Simulation summary

Compound, Case, Method, Remark, Harmonic vibrational wavenumber [cm^-1]
monoclinic O2Zr, "carbon-yttrium pair (C_O–Y_Zr), charge +3, at a 3-fold site of O, C1 symmetry, local vibrational mode: the 3rd highest of 3", PBEsol at r²SCAN's lattice, "its lab check passed, but had no case like this", 830